compound; space group; method; remark; magnetic moment per atom [μ_B/atom]; experiment
dolomite-type MgSn(BO₃)₂; -; PBE0; -; 0.00; -
LiPb₂O₂Cl; Cm, No. 8; r2SCAN+rVV10; -; 0.00; -
CdZnAsBr₇; P6₃mc, No. 186; r2SCAN+D4; -; 0.00; -
PbBiTh₄N₄; Cmme, No. 67; r2SCAN+rVV10; -; 0.00; -
CsMoP2Se7; C2; DFT (r2SCAN); -; 0.00; -
AgO₂; P4₂/mnm, No. 136; DFT-PBE; -; 0.00; -
CsCr₂F₆; I4₁/amd, No. 141; r2SCAN+U; -; 0.78; -
Hf₃GeO₈; I4̄2m, No. 121; hybrid DFT (HSE06); -; 0.00; -
BaIrO3; Pnma; DFT-PBE; -; 0.00; BaIrO3 (9R, C2/m): saturation moment per atom = 0.006 μB (single crystal, weak ferromagnetism, approximate, below Tc)
RbCa2InI6; P21/m; r2SCAN+rVV10; -; 0.00; -
Tl2PbCdSe4; P3m1; r2SCAN+rVV10; -; 0.00; -
Tm₃Lu₃AuBi₂; P6̄2m, No. 189; DFT (r2SCAN); 4f moments left out; 0.47; -
Mg3SnTaN5; C2/m; DFT (r2SCAN); -; 0.00; -
Zr2AuZn2Al3; Fmm2; DFT (r2SCAN); -; 0.00; -
Na₃Mn₂SbO₆; C2/m, No. 12; r2SCAN+U; -; 0.00; -
CaLaCo₂O₆; P2₁, No. 4; DFT (r2SCAN); the magnetic order is undecided; 0.10; -
AuTl; P6/mmm, No. 191; DFT (r2SCAN); -; 0.00; -
RbCuF₄; Pmmn, No. 59; DFT (r2SCAN); -; 0.00; -
Ti2TaTc2; I4mm; r2SCAN+rVV10; -; 0.00; -
RbTlCl₂; Fm3̄m, No. 225; r2SCAN+rVV10; -; 0.00; -
LaMnON; R-3m; DFT (r2SCAN); -; 0.00; -
ThZrCl8; C2; r2SCAN+rVV10; -; 0.00; -
Lu8B18O27Cl24; P3; r2SCAN+rVV10; -; 0.00; -
orthorhombic MnAl₆; -; DFT (r2SCAN); -; 0.00; -